Relaxed structures from a DFT study of Si3H8 adsorbed on Si-terminated TaSi2(10-12) precovered with 7.9 CH3O per nm²

They can include metastable forms and reference structures, such as a clean host or a free molecule. Learned potentials proposed many of the starting structures, and made any amorphous part.

A slab (C12H44O12Si63Ta27), relaxed in rev-vdW-DF2 with the first 45 atoms held:
158
Lattice="14.3049 0 0 -4.6427 10.6756 0 0 0 30" pbc="T T F"
Si 10.787 1.638 6
Si 6.519 2.264 6.038
Si -0.298 5.197 6
Si 9.74 5.822 6.038
Si 2.923 8.755 6
Si -1.344 9.381 6.038
Si 13.721 0.529 6.488
Si 2.636 4.087 6.488
Si 5.857 7.646 6.488
Ta 8.317 0.564 6.88
Si 4.068 1.101 6.86
Ta 11.538 4.123 6.88
Si 7.289 4.66 6.86
Ta 0.454 7.681 6.88
Si 10.509 8.218 6.86
Ta 0.257 3.004 7.31
Ta 3.478 6.563 7.31
Ta 6.698 10.121 7.31
Ta 1.67 0.107 7.74
Ta 4.891 3.665 7.74
Ta 8.112 7.224 7.74
Si 9.069 3.049 7.759
Si -2.015 6.607 7.759
Si 1.205 10.166 7.759
Si 12.182 1.921 8.132
Si 1.098 5.48 8.132
Si 4.319 9.038 8.132
Si 6.761 2.045 8.581
Si 2.493 2.671 8.62
Si 9.981 5.604 8.581
Si 5.714 6.229 8.62
Si -1.103 9.162 8.581
Si 8.935 9.788 8.62
Si 9.695 0.936 9.069
Si -1.389 4.494 9.069
Si 1.831 8.053 9.069
Si 0.042 1.508 9.442
Si 3.263 5.067 9.442
Si 6.483 8.625 9.442
Ta 4.291 0.971 9.461
Ta 7.512 4.53 9.461
Ta 10.733 8.088 9.461
Ta 10.536 3.411 9.891
Ta -0.548 6.97 9.891
Ta 2.672 10.528 9.891
Si 5.038 3.434 10.305
Ta 0.861 4.054 10.314
Ta 4.06 7.635 10.291
Si -2.826 10.56 10.329
Ta 11.958 0.551 10.369
Si 8.292 7.043 10.356
Si 8.123 2.332 10.668
Si 11.385 5.854 10.724
Si 0.32 9.439 10.778
Si 2.719 2.435 11.204
Si 12.791 3.1 11.177
Si 5.921 6.045 11.225
Si 1.678 6.657 11.171
Si 9.208 9.576 11.174
Si 4.943 10.189 11.156
Si 5.665 1.396 11.65
Si -2.118 8.454 11.658
Si 8.875 4.955 11.766
Ta 0.295 1.354 12.009
Si 10.218 1.856 12.011
Ta 3.514 4.968 11.963
Si -0.771 5.521 12.126
Ta 6.702 8.515 12.055
Si 2.489 9.016 12.127
Ta 3.383 0.257 12.424
Ta 6.5 3.846 12.392
Ta 9.836 7.389 12.514
Ta 7.869 0.818 12.774
Si 1.211 4.215 12.838
Ta 11.117 4.306 12.913
Si 4.269 7.42 12.882
Ta 0.105 8.03 13.002
Si 12.269 1.78 13.149
Si 4.162 2.715 13.188
Si -3.571 9.814 13.277
Si 8.727 3.086 13.444
Si 7.376 6.425 13.355
Si 8.242 9.969 13.646
O 0.771 2.787 13.709
Si -2.304 6.753 13.692
Si 4.992 9.809 13.739
Si 2.059 6.37 13.774
O 6.46 5.222 14.252
O 8.784 6.624 14.382
Si 4.934 0.101 14.507
O 6.581 0.751 14.605
O 9.749 3.803 14.661
O 11.926 5.307 14.746
O -1.269 7.616 14.741
O 0.768 9.156 14.826
H 1.785 1.65 15.102
C 1.07 2.485 15.078
H -0.323 5.212 15.191
H 3.878 4.675 15.338
O 8.075 9.898 15.332
O 2.172 5.872 15.407
O 4.982 9.556 15.416
H 5.556 7.555 15.482
H 10.491 2.086 15.614
H 0.134 2.19 15.573
H 1.493 3.373 15.569
H -1.31 3.78 15.635
C 6.627 4.82 15.613
C -1.293 4.877 15.587
H 2.69 8.945 15.612
H 7.329 2.227 15.846
H 5.963 3.962 15.791
H 7.668 4.527 15.812
C 9.063 6.905 15.755
H 9.72 7.784 15.802
C 7.176 1.138 15.857
H 3.866 2.437 15.872
C 10.125 3.096 15.859
C 1.642 8.802 15.916
H -1.948 9.216 15.894
H 8.144 0.627 15.962
C 3.31 5.314 16.038
C -1.615 8.175 16.018
H -4.303 10.388 15.98
O 4.378 0.421 16.075
C 5.466 8.44 16.138
H 9.571 6.034 16.202
H 1.474 7.751 16.172
H 6.344 5.645 16.285
H 8.137 7.129 16.303
C 8.95 10.38 16.326
H 10.91 3.672 16.363
H 3.977 6.109 16.411
H 9.251 3.022 16.524
H -2.421 7.57 16.461
H 13.312 0.73 16.63
C 4.011 1.658 16.643
H -1.433 5.302 16.596
H 6.458 8.665 16.56
H 6.518 0.867 16.691
H -0.736 8.148 16.672
H 1.407 9.443 16.777
H 2.98 4.706 16.898
H 4.757 8.21 16.953
H 3.07 1.54 17.206
H 8.877 9.728 17.214
H 10.677 0.413 17.305
H 4.789 2.012 17.347
H 7.931 2.338 18.729
Si 10.575 0.511 18.791
H 2.801 10.659 19.034
H 11.515 1.579 19.266
H 7.803 8.613 19.264
Si 8.385 1.083 19.406
H 5.446 8.126 19.538
Si 6.509 9.145 19.793
H 8.301 1.295 20.883
H 6.642 9.32 21.271

A slab (C12H44O12Si63Ta27), relaxed in rev-vdW-DF2 with the first 45 atoms held:
158
Lattice="14.3049 0 0 -4.6427 10.6756 0 0 0 30" pbc="T T F"
Si 10.787 1.638 6
Si 6.519 2.264 6.038
Si -0.298 5.197 6
Si 9.74 5.822 6.038
Si 2.923 8.755 6
Si -1.344 9.381 6.038
Si 13.721 0.529 6.488
Si 2.636 4.087 6.488
Si 5.857 7.646 6.488
Ta 8.317 0.564 6.88
Si 4.068 1.101 6.86
Ta 11.538 4.123 6.88
Si 7.289 4.66 6.86
Ta 0.454 7.681 6.88
Si 10.509 8.218 6.86
Ta 0.257 3.004 7.31
Ta 3.478 6.563 7.31
Ta 6.698 10.121 7.31
Ta 1.67 0.107 7.74
Ta 4.891 3.665 7.74
Ta 8.112 7.224 7.74
Si 9.069 3.049 7.759
Si -2.015 6.607 7.759
Si 1.205 10.166 7.759
Si 12.182 1.921 8.132
Si 1.098 5.48 8.132
Si 4.319 9.038 8.132
Si 6.761 2.045 8.581
Si 2.493 2.671 8.62
Si 9.981 5.604 8.581
Si 5.714 6.229 8.62
Si -1.103 9.162 8.581
Si 8.935 9.788 8.62
Si 9.695 0.936 9.069
Si -1.389 4.494 9.069
Si 1.831 8.053 9.069
Si 0.042 1.508 9.442
Si 3.263 5.067 9.442
Si 6.483 8.625 9.442
Ta 4.291 0.971 9.461
Ta 7.512 4.53 9.461
Ta 10.733 8.088 9.461
Ta 10.536 3.411 9.891
Ta -0.548 6.97 9.891
Ta 2.672 10.528 9.891
Ta 11.951 0.525 10.275
Si 5.075 3.453 10.32
Ta 0.862 4.087 10.339
Ta 4.094 7.652 10.293
Si -2.814 10.563 10.324
Si 8.277 7.014 10.391
Si 8.186 2.334 10.69
Si 11.397 5.864 10.719
Si 0.32 9.436 10.7
Si 12.745 3.053 11.125
Si 4.911 10.195 11.122
Si 2.662 2.465 11.221
Si 5.938 6.009 11.186
Si 1.68 6.622 11.288
Si 9.102 9.521 11.25
Si 5.658 1.361 11.735
Si 8.957 4.921 11.686
Si -2.187 8.471 11.732
Ta 0.197 1.38 11.966
Ta 3.578 5.028 11.953
Ta 6.666 8.508 11.988
Si 10.365 1.879 12.135
Si -0.788 5.614 12.121
Si 2.514 9.027 12.182
Ta 3.359 0.238 12.377
Ta 6.613 3.788 12.438
Ta 9.785 7.362 12.534
Si 12.083 0.231 12.848
Ta 7.93 0.951 12.862
Ta 11.241 4.358 12.888
Si 4.315 7.507 12.905
Ta 0.075 8.03 12.868
Si 0.383 3.752 13.003
Si 4.14 2.841 13.093
Si -3.616 9.976 13.112
Si 9.053 3.309 13.604
Si 6.97 6.313 13.574
Si -2.285 6.789 13.733
Si 4.974 9.814 13.673
Si 1.033 10.344 13.701
Si 12.705 2.38 13.807
Si 2.55 5.634 14.144
O 3.457 1.633 14.158
O 8.596 6.659 14.222
H 6.378 4.026 14.288
O 10.059 8.963 14.366
O 1.251 4.361 14.504
O 1.483 6.983 14.47
H 7.897 1.011 14.738
O -1.267 7.753 14.746
Si 6.882 2.486 14.758
O 11.797 5.421 14.825
O 6.2 6.098 15.064
H 8.75 10.397 15.112
H 5.547 2.031 15.264
H 8.219 8.713 15.285
C 9.087 9.379 15.332
O 5.29 9.625 15.31
C 2.833 1.6 15.439
O 0.665 10.359 15.364
H 2.234 0.681 15.489
O 12.669 2.198 15.501
H 9.318 5.21 15.517
C 9.063 6.28 15.518
H 2.175 2.469 15.557
H 4.461 3.888 15.571
H 2.58 8.327 15.639
H -0.349 3.879 15.72
C 0.497 4.563 15.728
H 0.144 5.598 15.749
O 3.252 5.59 15.656
H 9.955 6.879 15.731
C 1.68 7.693 15.716
H 10.849 0.764 15.806
H -1.48 9.521 15.809
H 0.804 8.315 15.862
C -1.658 8.448 15.945
H 6.591 7.925 16.032
C 5.996 7.009 16.131
C 10.133 0.025 16.203
H 0.164 1.362 16.177
H 3.6 1.588 16.229
C 11.868 5.161 16.23
H 4.937 7.305 16.173
H -2.719 8.26 16.157
C 3.952 4.547 16.293
H 8.296 6.479 16.272
H 9.541 9.344 16.338
H 7.081 0.111 16.4
H 9.184 0.554 16.407
H 12.017 4.087 16.378
C 13.476 1.673 16.538
H 1.811 6.992 16.548
H 1.159 4.365 16.581
C 1.361 10.615 16.564
H 10.931 5.452 16.727
H -1.619 5.736 16.685
H -1.051 8.084 16.789
Si 7.527 3.242 16.941
H 3.267 3.938 16.91
H 12.976 0.808 17.004
H 7.416 4.724 17.041
H 4.715 4.976 16.956
H 5.581 0.819 17.073
H 6.267 6.505 17.077
H 1.259 9.748 17.242
H 5.869 10.29 17.155
H -0.695 2.441 17.321
H 10.708 2.583 17.411
H 6.419 2.759 17.846
Si 9.447 2.714 18.195
H 9.249 1.441 18.957
H 9.659 3.805 19.203

A slab (C12H44O12Si63Ta27), relaxed in rev-vdW-DF2 with the first 45 atoms held:
158
Lattice="14.3049 0 0 -4.6427 10.6756 0 0 0 30" pbc="T T F"
Si 10.787 1.638 6
Si 6.519 2.264 6.038
Si -0.298 5.197 6
Si 9.74 5.822 6.038
Si 2.923 8.755 6
Si -1.344 9.381 6.038
Si 13.721 0.529 6.488
Si 2.636 4.087 6.488
Si 5.857 7.646 6.488
Ta 8.317 0.564 6.88
Si 4.068 1.101 6.86
Ta 11.538 4.123 6.88
Si 7.289 4.66 6.86
Ta 0.454 7.681 6.88
Si 10.509 8.218 6.86
Ta 0.257 3.004 7.31
Ta 3.478 6.563 7.31
Ta 6.698 10.121 7.31
Ta 1.67 0.107 7.74
Ta 4.891 3.665 7.74
Ta 8.112 7.224 7.74
Si 9.069 3.049 7.759
Si -2.015 6.607 7.759
Si 1.205 10.166 7.759
Si 12.182 1.921 8.132
Si 1.098 5.48 8.132
Si 4.319 9.038 8.132
Si 6.761 2.045 8.581
Si 2.493 2.671 8.62
Si 9.981 5.604 8.581
Si 5.714 6.229 8.62
Si -1.103 9.162 8.581
Si 8.935 9.788 8.62
Si 9.695 0.936 9.069
Si -1.389 4.494 9.069
Si 1.831 8.053 9.069
Si 0.042 1.508 9.442
Si 3.263 5.067 9.442
Si 6.483 8.625 9.442
Ta 4.291 0.971 9.461
Ta 7.512 4.53 9.461
Ta 10.733 8.088 9.461
Ta 10.536 3.411 9.891
Ta -0.548 6.97 9.891
Ta 2.672 10.528 9.891
Ta 11.954 0.525 10.305
Si 5.046 3.441 10.307
Ta 0.855 4.06 10.306
Si 8.301 7.046 10.335
Ta 4.062 7.643 10.294
Si -2.837 10.583 10.346
Si 8.167 2.332 10.695
Si 11.401 5.854 10.711
Si 0.314 9.434 10.758
Si 4.91 10.19 11.146
Si 2.717 2.462 11.207
Si 12.766 3.095 11.204
Si 5.914 6.03 11.218
Si 1.685 6.664 11.16
Si 9.149 9.601 11.384
Si 5.702 1.403 11.639
Si -2.146 8.495 11.641
Si 8.9 4.953 11.754
Ta 0.263 1.43 12.015
Ta 3.516 4.986 11.975
Ta 6.674 8.507 11.994
Si 10.352 1.855 12.133
Si -0.763 5.534 12.132
Si 2.49 9.022 12.136
Ta 3.408 0.281 12.374
Ta 6.536 3.841 12.381
Ta 9.862 7.353 12.451
Ta 7.898 0.82 12.812
Si 1.209 4.244 12.841
Si 12.14 0.157 12.916
Ta 11.195 4.454 12.949
Si 4.293 7.462 12.887
Ta 0.081 8.039 12.934
Si 4.206 2.724 13.16
Si 7.415 6.469 13.334
Si -3.517 9.916 13.356
Si 8.773 3.114 13.462
Si -2.233 7.01 13.737
Si 12.422 2.309 13.778
O 0.751 2.847 13.78
Si 2.064 6.464 13.767
Si 5.068 9.864 13.752
O 6.556 5.224 14.216
O 8.755 6.893 14.376
Si 4.857 0.047 14.518
O 6.561 0.538 14.617
O 9.653 3.964 14.696
O -2.353 5.545 14.785
H 2.245 1.99 14.934
O 0.362 9.043 14.91
O -4.059 9.882 14.974
C 1.318 2.559 15.081
H -0.306 5.437 15.242
H 3.915 4.785 15.345
O 12.619 2.171 15.446
O 2.258 6.048 15.403
O 5.338 9.615 15.413
H 7.294 8.89 15.495
H 0.589 1.961 15.637
H 1.516 3.507 15.603
C 6.627 4.786 15.577
H 13.058 0.145 15.744
H 5.986 3.9 15.671
C -1.287 5.269 15.715
H 6.006 7.665 15.692
H 10.077 2.26 15.848
H 4.187 2.588 15.844
H 7.656 4.522 15.842
C 9.135 6.89 15.76
H 8.14 0.189 15.925
C 7.191 0.739 15.905
H 9.915 6.136 15.926
C 6.296 8.706 15.928
H 7.389 1.816 16.037
C 9.934 3.344 15.966
H -1.361 4.226 16.045
C 3.464 5.576 15.971
H 9.515 7.889 15.998
H -2.634 8.773 16.038
O 4.343 0.516 16.062
H 4.194 6.401 16.066
C -3.192 9.73 16.09
H -2.449 10.538 16.145
H 6.263 5.579 16.249
C 0.805 8.52 16.176
H 1.904 8.521 16.216
C 12.591 1 16.257
H 0.453 7.487 16.263
H 10.841 3.792 16.383
H 8.26 6.677 16.389
H 11.551 0.745 16.521
C 4.234 1.803 16.622
H -1.392 5.958 16.571
H 6.533 0.384 16.709
H 9.089 3.519 16.653
H 3.252 5.174 16.977
H 6.343 8.822 17.023
H 0.386 9.143 16.978
H -3.809 9.733 17.005
H 13.156 1.211 17.182
H 3.314 1.86 17.23
H 5.096 2.021 17.28
H 3.969 8.261 17.945
H 9.424 1.139 18.003
H 7.715 9.663 18.869
H 2.108 9.416 18.998
Si 3.559 9.083 19.121
Si 9.487 0.364 19.28
H 12.521 1.16 19.932
Si 7.072 10.58 19.858
H 8.906 1.226 20.36
H 3.75 8.273 20.362
H 7.1 9.917 21.197

A slab (C12H44O12Si63Ta27), relaxed in rev-vdW-DF2 with the first 45 atoms held:
158
Lattice="14.3049 0 0 -4.6427 10.6756 0 0 0 30" pbc="T T F"
Si 10.787 1.638 6
Si 6.519 2.264 6.038
Si -0.298 5.197 6
Si 9.74 5.822 6.038
Si 2.923 8.755 6
Si -1.344 9.381 6.038
Si 13.721 0.529 6.488
Si 2.636 4.087 6.488
Si 5.857 7.646 6.488
Ta 8.317 0.564 6.88
Si 4.068 1.101 6.86
Ta 11.538 4.123 6.88
Si 7.289 4.66 6.86
Ta 0.454 7.681 6.88
Si 10.509 8.218 6.86
Ta 0.257 3.004 7.31
Ta 3.478 6.563 7.31
Ta 6.698 10.121 7.31
Ta 1.67 0.107 7.74
Ta 4.891 3.665 7.74
Ta 8.112 7.224 7.74
Si 9.069 3.049 7.759
Si -2.015 6.607 7.759
Si 1.205 10.166 7.759
Si 12.182 1.921 8.132
Si 1.098 5.48 8.132
Si 4.319 9.038 8.132
Si 6.761 2.045 8.581
Si 2.493 2.671 8.62
Si 9.981 5.604 8.581
Si 5.714 6.229 8.62
Si -1.103 9.162 8.581
Si 8.935 9.788 8.62
Si 9.695 0.936 9.069
Si -1.389 4.494 9.069
Si 1.831 8.053 9.069
Si 0.042 1.508 9.442
Si 3.263 5.067 9.442
Si 6.483 8.625 9.442
Ta 4.291 0.971 9.461
Ta 7.512 4.53 9.461
Ta 10.733 8.088 9.461
Ta 10.536 3.411 9.891
Ta -0.548 6.97 9.891
Ta 2.672 10.528 9.891
Ta 11.947 0.513 10.259
Si 5.073 3.458 10.322
Ta 0.863 4.094 10.291
Ta 4.092 7.653 10.289
Si -2.811 10.558 10.321
Si 8.27 7.016 10.388
Si 8.185 2.327 10.704
Si 11.408 5.875 10.712
Si 0.321 9.432 10.697
Si 12.785 3.097 11.125
Si 4.9 10.182 11.129
Si 2.663 2.441 11.203
Si 5.902 6.012 11.221
Si 9.118 9.523 11.235
Si 1.692 6.661 11.265
Si 5.666 1.355 11.731
Si 8.934 4.928 11.678
Si -2.183 8.464 11.719
Ta 0.217 1.416 11.993
Ta 3.5 4.988 11.969
Ta 6.674 8.518 11.995
Si 10.407 1.879 12.157
Si -0.724 5.491 12.152
Si 2.513 9.013 12.183
Ta 3.366 0.226 12.374
Ta 6.601 3.787 12.439
Ta 9.783 7.362 12.538
Si 12.18 0.25 12.806
Ta 11.198 4.391 12.838
Ta 7.946 0.945 12.892
Si 0.953 3.787 12.935
Si 4.331 7.572 12.924
Ta 0.073 8.02 12.864
Si 4.144 2.82 13.083
Si -3.606 9.976 13.102
Si 7.055 6.313 13.534
Si 9.045 3.297 13.596
Si 12.756 2.505 13.693
Si -2.244 6.784 13.67
Si 5.266 10.125 13.722
Si 1.035 10.333 13.696
O 3.502 1.613 14.16
Si 2.63 5.72 14.207
H 6.366 4.07 14.278
O 8.66 6.585 14.255
O 10.074 8.918 14.322
O 1.461 6.981 14.518
O 1.48 4.331 14.622
O -1.272 7.763 14.724
H 7.809 1.034 14.77
Si 6.87 2.529 14.77
O 11.761 5.48 14.795
O 6.227 6.166 15.005
H 8.463 10.041 15.037
H 1.728 1.544 15.202
H 5.536 2.073 15.281
O 5.82 10.106 15.323
O 0.618 10.339 15.343
C 2.809 1.614 15.406
O 12.587 2.34 15.369
C 9.233 9.344 15.397
H 9.388 5.102 15.519
H -1.972 9.557 15.507
C 9.083 6.16 15.552
H -0.242 3.835 15.651
H 4.564 4.046 15.711
O 3.377 5.766 15.696
H 6.688 8.088 15.718
H 2.463 8.386 15.694
H 9.937 6.778 15.846
C 1.603 7.699 15.764
C -1.765 8.531 15.833
H 8.732 8.476 15.834
C 0.725 4.294 15.852
C 6.052 7.221 15.934
H 5.002 7.553 15.917
H 0.694 8.271 15.906
H 3.15 0.745 15.984
H 3.032 2.53 15.96
H -0.094 1.292 16.162
C -2.257 5.284 16.181
H 0.588 5.318 16.212
H -2.686 8.073 16.22
H 9.857 9.831 16.163
H 8.263 6.284 16.267
H 9.122 0.603 16.403
C 13.188 1.611 16.417
H 12.195 4.216 16.364
C 4.07 4.758 16.393
H 6.898 0.324 16.471
H -1.368 5.861 16.464
C 5.021 10.318 16.47
H 1.28 3.706 16.596
H 1.775 7.009 16.599
H -1.011 8.544 16.632
H 4.28 9.51 16.61
C 1.209 10.671 16.576
H 12.581 0.724 16.66
H 11.199 5.63 16.791
H 10.673 2.596 16.928
H 6.281 6.846 16.95
Si 7.513 3.26 16.958
H 4.846 5.219 17.016
H 5.285 0.804 17.065
H 3.383 4.208 17.063
H 7.175 4.704 17.133
H 1.199 9.789 17.243
H 13.236 2.253 17.314
H 5.681 10.346 17.352
H 6.561 2.565 17.897
Si 9.629 2.942 17.93
H 10.064 4.186 18.647
H 9.57 1.845 18.949

A slab (C12H44O12Si63Ta27), relaxed in rev-vdW-DF2 with the first 45 atoms held:
158
Lattice="14.3049 0 0 -4.6427 10.6756 0 0 0 30" pbc="T T F"
Si 10.787 1.638 6
Si 6.519 2.264 6.038
Si -0.298 5.197 6
Si 9.74 5.822 6.038
Si 2.923 8.755 6
Si -1.344 9.381 6.038
Si 13.721 0.529 6.488
Si 2.636 4.087 6.488
Si 5.857 7.646 6.488
Ta 8.317 0.564 6.88
Si 4.068 1.101 6.86
Ta 11.538 4.123 6.88
Si 7.289 4.66 6.86
Ta 0.454 7.681 6.88
Si 10.509 8.218 6.86
Ta 0.257 3.004 7.31
Ta 3.478 6.563 7.31
Ta 6.698 10.121 7.31
Ta 1.67 0.107 7.74
Ta 4.891 3.665 7.74
Ta 8.112 7.224 7.74
Si 9.069 3.049 7.759
Si -2.015 6.607 7.759
Si 1.205 10.166 7.759
Si 12.182 1.921 8.132
Si 1.098 5.48 8.132
Si 4.319 9.038 8.132
Si 6.761 2.045 8.581
Si 2.493 2.671 8.62
Si 9.981 5.604 8.581
Si 5.714 6.229 8.62
Si -1.103 9.162 8.581
Si 8.935 9.788 8.62
Si 9.695 0.936 9.069
Si -1.389 4.494 9.069
Si 1.831 8.053 9.069
Si 0.042 1.508 9.442
Si 3.263 5.067 9.442
Si 6.483 8.625 9.442
Ta 4.291 0.971 9.461
Ta 7.512 4.53 9.461
Ta 10.733 8.088 9.461
Ta 10.536 3.411 9.891
Ta -0.548 6.97 9.891
Ta 2.672 10.528 9.891
Si 5.04 3.442 10.307
Ta 0.861 4.057 10.311
Ta 4.059 7.638 10.29
Si -2.827 10.552 10.325
Ta 11.948 0.554 10.372
Si 8.3 7.04 10.355
Si 8.128 2.332 10.68
Si 11.386 5.864 10.72
Si 0.315 9.429 10.759
Si 2.713 2.45 11.2
Si 12.799 3.11 11.176
Si 5.925 6.045 11.222
Si 1.679 6.649 11.161
Si 9.177 9.563 11.159
Si 4.942 10.195 11.168
Si 5.683 1.414 11.637
Si -2.158 8.495 11.661
Si 8.889 4.958 11.769
Ta 0.308 1.324 12.043
Si 10.226 1.861 12.02
Ta 3.513 4.973 11.969
Ta 6.704 8.514 12.041
Si -0.766 5.509 12.11
Si 2.495 9.01 12.144
Ta 3.405 0.271 12.364
Ta 6.516 3.846 12.393
Ta 9.859 7.382 12.515
Ta 7.859 0.804 12.807
Si 1.201 4.24 12.849
Ta 11.164 4.408 12.947
Si 4.279 7.416 12.874
Ta 0.082 8.018 12.935
Si 12.277 1.89 13.179
Si 4.176 2.707 13.174
Si 7.4 6.426 13.357
Si 8.74 3.085 13.463
Si -3.539 9.81 13.487
Si 8.188 10.087 13.555
O 0.787 2.799 13.711
Si -2.197 6.919 13.726
Si 4.984 9.755 13.739
Si 2.052 6.426 13.789
O 6.463 5.206 14.227
O 8.804 6.56 14.385
Si 4.844 0.025 14.524
O 6.544 0.524 14.62
O 9.758 3.828 14.666
O -2.333 5.409 14.762
O 0.346 9.021 14.912
C 1.114 2.565 15.095
O -3.176 10.119 15.125
H 1.818 1.728 15.153
H -0.289 5.298 15.222
O 8.071 9.988 15.244
H 3.886 4.75 15.3
O 2.252 6.042 15.432
O 5.03 9.507 15.414
H 1.543 3.481 15.525
H 5.543 7.488 15.462
H 0.191 2.301 15.626
C 6.607 4.73 15.568
C -1.268 5.004 15.635
H 10.44 2.126 15.687
H 5.947 3.858 15.682
C 9.034 6.943 15.748
H 3.956 2.514 15.822
H -1.301 3.912 15.75
H 7.645 4.429 15.767
H 8.134 0.33 15.939
C 7.146 0.805 15.906
H 12.56 1.287 15.89
C 10.094 3.152 15.892
H 8.925 8.03 15.851
H -2.5 8.297 15.899
H 7.25 1.897 16.017
C 3.339 5.366 16.035
H 10.056 6.628 16.004
O 4.316 0.474 16.06
C 5.56 8.389 16.103
C 0.808 8.501 16.173
H 1.909 8.482 16.188
C -2.877 9.287 16.226
C 12.866 0.287 16.251
H 6.304 5.515 16.279
H 0.439 7.474 16.276
H 10.879 3.728 16.395
H 8.32 6.438 16.414
H 6.6 8.582 16.407
H 9.203 3.111 16.539
H 4.037 6.092 16.483
H 13.912 0.342 16.595
C 4.089 1.748 16.609
H -1.406 5.494 16.615
H 6.513 0.413 16.713
H 2.957 4.713 16.84
H -2.091 9.773 16.824
H -3.773 9.13 16.854
H 4.939 8.197 16.995
H 0.419 9.136 16.98
H 12.217 0.015 17.101
H 3.175 1.719 17.228
H 4.935 2.054 17.253
H 9.782 0.474 17.816
H 2.99 8.266 18.615
H 6.904 8.129 19.072
H 1.798 10.314 19.145
Si 9.628 0.01 19.23
Si 2.989 9.479 19.488
H 8.109 10.128 19.729
Si 6.824 9.381 19.884
H 9.572 1.221 20.112
H 2.862 9.036 20.909
H 6.669 8.999 21.32

A slab (C12H44O12Si63Ta27), relaxed in rev-vdW-DF2 with the first 45 atoms held:
158
Lattice="14.3049 0 0 -4.6427 10.6756 0 0 0 30" pbc="T T F"
Si 10.787 1.638 6
Si 6.519 2.264 6.038
Si -0.298 5.197 6
Si 9.74 5.822 6.038
Si 2.923 8.755 6
Si -1.344 9.381 6.038
Si 13.721 0.529 6.488
Si 2.636 4.087 6.488
Si 5.857 7.646 6.488
Ta 8.317 0.564 6.88
Si 4.068 1.101 6.86
Ta 11.538 4.123 6.88
Si 7.289 4.66 6.86
Ta 0.454 7.681 6.88
Si 10.509 8.218 6.86
Ta 0.257 3.004 7.31
Ta 3.478 6.563 7.31
Ta 6.698 10.121 7.31
Ta 1.67 0.107 7.74
Ta 4.891 3.665 7.74
Ta 8.112 7.224 7.74
Si 9.069 3.049 7.759
Si -2.015 6.607 7.759
Si 1.205 10.166 7.759
Si 12.182 1.921 8.132
Si 1.098 5.48 8.132
Si 4.319 9.038 8.132
Si 6.761 2.045 8.581
Si 2.493 2.671 8.62
Si 9.982 5.604 8.581
Si 5.714 6.229 8.62
Si -1.103 9.162 8.581
Si 8.935 9.788 8.62
Si 9.695 0.936 9.069
Si -1.389 4.494 9.069
Si 1.831 8.053 9.069
Si 0.042 1.508 9.442
Si 3.263 5.067 9.442
Si 6.483 8.625 9.442
Ta 4.291 0.971 9.461
Ta 7.512 4.53 9.461
Ta 10.733 8.088 9.461
Ta 10.536 3.411 9.891
Ta -0.548 6.97 9.891
Ta 2.672 10.528 9.891
Si 5.036 3.44 10.315
Ta 0.853 4.05 10.296
Si 8.298 7.047 10.346
Ta 4.06 7.631 10.319
Si -2.83 10.555 10.341
Ta 11.946 0.556 10.358
Si 8.121 2.328 10.671
Si 11.381 5.871 10.737
Si 0.332 9.43 10.777
Si 9.182 9.572 11.12
Si 4.9 10.092 11.094
Si 2.701 2.446 11.204
Si 12.777 3.083 11.208
Si 5.933 6.044 11.198
Si 1.686 6.673 11.167
Si 5.688 1.41 11.652
Si -2.165 8.489 11.655
Si 8.88 4.975 11.769
Si 10.204 2.012 12.003
Ta 3.497 5.009 11.997
Ta 6.758 8.513 11.999
Ta 0.259 1.295 12.056
Si -0.762 5.514 12.114
Si 2.513 9.009 12.15
Ta 3.406 0.272 12.367
Ta 6.506 3.851 12.398
Ta 9.834 7.412 12.53
Ta 7.881 0.832 12.822
Si 1.172 4.176 12.806
Ta 11.156 4.395 12.94
Ta 0.067 8 12.936
Si 4.448 7.499 13.077
Si 4.151 2.721 13.181
Si 12.203 1.803 13.288
Si 7.352 6.433 13.349
Si 5.707 10.566 13.314
Si 8.705 3.143 13.502
Si -3.38 9.798 13.579
Si 8.438 9.874 13.554
O 0.738 2.763 13.693
Si -2.216 6.942 13.735
Si 1.969 6.315 13.781
O 6.425 5.212 14.207
O 8.751 6.588 14.38
Si 4.856 0.004 14.51
O 6.593 0.498 14.599
O 9.7 3.911 14.696
O -2.355 5.413 14.739
O 4.249 7.585 14.772
O 0.398 9.006 14.893
C 0.91 2.54 15.105
H 1.584 1.686 15.242
O 8.132 9.76 15.229
O -3.105 10.089 15.24
H -0.337 5.221 15.279
O 1.958 5.838 15.416
H 6.024 8.514 15.393
H -0.075 2.303 15.529
H 3.614 4.582 15.479
H 1.308 3.449 15.569
C 6.394 4.825 15.578
H 5.601 4.073 15.691
C -1.343 5.027 15.679
C 4.967 8.383 15.692
H 8.239 0.688 15.835
H 3.745 2.405 15.79
H 10.639 2.414 15.821
C 8.996 6.795 15.775
H 4.511 9.385 15.786
C 7.156 0.877 15.873
H -1.457 3.955 15.895
H 7.354 4.375 15.878
H 10.085 6.828 15.912
H 6.984 1.952 16.046
C 10.031 3.323 15.963
H -2.322 8.299 15.979
O 4.397 0.446 16.067
H 12.387 0.957 16.052
C 3.012 5.232 16.137
H 8.55 7.748 16.098
H 1.984 8.384 16.093
C 0.889 8.484 16.142
H 6.172 5.7 16.209
C 12.945 0.025 16.27
H 0.455 7.489 16.293
C -2.825 9.226 16.32
H 14.007 0.273 16.42
H 8.591 5.96 16.36
H 9.106 3.065 16.503
H 10.594 4.065 16.543
C 3.987 1.683 16.591
H -1.479 5.613 16.606
H 3.674 5.998 16.574
H 6.699 0.297 16.686
H 4.926 7.886 16.678
H -3.751 8.948 16.854
H 0.589 9.164 16.95
H 2.585 4.625 16.955
H -2.145 9.746 17.014
H 3.088 1.538 17.215
H 4.784 2.119 17.225
H 7.899 10.264 17.198
H 5.422 10.445 17.863
H 6.503 6.878 18.421
H 2.867 7.784 18.521
H 8.249 8.445 19.029
Si 5.301 9.743 19.179
H 2.105 9.984 19.214
Si 6.86 7.994 19.348
Si 3.122 8.917 19.461
H 10.232 0.069 20.255
H 6.841 7.461 20.744
H 2.959 8.419 20.86
